Calculated properties

According to revTPSS, MnCr5 in Cmmm has a DOS within ~0.2 eV of E_F of 0.982 states/eV per atom.
At the MACE-MPA-0 (machine-learned potential) level, TiMnSe8 in P422 (remark: without LO-TO splitting) shows a top zone-centre optical mode of 230 cm⁻¹.
According to Stillinger-Weber (force field), Cd2HgS2Te in Cm (at 1 GPa) has a volume per atom of 27.1 A^3/atom.
According to PBEsol, PbSiGe2 in Amm2 (ε_[100] = -0.8%, uniaxial) has a DOS within ~0.2 eV of E_F of 0.097 states/eV per atom, a strain energy per atom of 0.536 meV per atom and a uniaxial tensile stress (negative in compression) of -0.648 GPa.
At the AM05 level, Ag3CuSn2 in Amm2 shows a DOS within ~0.2 eV of E_F of 0.285 states/eV per atom.
According to PBEsol, MgCd2Zn2O5 in Cc (remark: doubtful) has a hole effective mass m_h* harmonically averaged over directions of 0.324 mₑ.
At the vdW-DF2 level, RuMoS4Cl in P4/nmm shows a volume per atom of 25.5 A^3/atom.
According to HSE06, Sb4N6O in Pnnm has a K_0 of 70 GPa.
At the PBEsol level, ZnAl4As4S in R3m shows an enthalpy of formation of -0.50 eV/atom.
At the optB88-vdW level, LaYSbP in R3m shows a DOS within ~0.2 eV of E_F of 0.166 states/eV per atom and a mean carrier speed at the Fermi energy of 5.836 10⁵ m/s.
According to optB86b-vdW, NbWCr2 in Fm-3m has a volume per atom of 14.1 A^3/atom.
According to SevenNet-0 (machine-learned potential), Hf3Mn2Pd in P4/mmm ((110) biaxial strain, ε = -1%) has a strain energy per atom of 1.780 meV per atom and an average in-plane stress (σ_xx + σ_yy)/2 (tensile > 0) of -1.736 GPa.